{"compound": "PbSe", "space_group": "Cmcm", "method": "revPBE", "remark": "doubtful: it includes the strain energy of another functional's geometry", "energy relative to the rocksalt structure [meV/atom]": 52.12}
{"compound": "trigonal In8Te3Se3S2", "space_group": "P3m1", "method": "PBE+D2", "remark": "doubtful: the gap is so narrow that the bands may be crossed or inverted", "calculated smallest direct gap [eV]": 0.083}
{"compound": "orthorhombic MgPd3", "space_group": "Cmmm", "system": "ε_[001] = -3.6%, uniaxial", "method": "PBE", "longest distance from Mg to its first shell of neighbours [Å]": 2.852, "mean transverse strain [%]": 1.359}
{"compound": "wurtzite LiCl", "method": "vdW-DF-cx", "calculated band gap [eV]": 5.88, "measured": "LiCl (NaCl structure, Fm-3m): band gap = 9.5 eV (approximate value)"}
{"compound": "tetragonal Ce2CuS4", "space_group": "I4/mmm", "method": "PBEsol", "spin polarisation near the Fermi level [%]": 94.41, "largest spin moment on one atom [μB]": 0.768}
{"compound": "rhombohedral BiFe2AlO6", "space_group": "R3", "method": "MACE-MPA-0 (machine-learned potential)", "bulk modulus [GPa]": 155}
{"compound": "TiN", "system": "+3% isotropic strain within the (110) plane", "method": "GFN1-xTB (tight binding)", "remark": "without LO-TO splitting", "top optical phonon [cm-1]": 276}
{"compound": "hexagonal TaN", "space_group": "P63/mmc", "method": "PBE", "density of states within about 0.2 eV of the Fermi level [states/eV per atom]": 0.170, "mean Fermi velocity [10⁵ m/s]": 4.088, "shear modulus (Hill average) [GPa]": 214.2, "Young's modulus (Hill average) [GPa]": 530.4, "elastic constant C11 [GPa]": 637.8, "elastic constant C12 [GPa]": 223.4, "measured": "TaN (hexagonal): Young's modulus = 590 GPa"}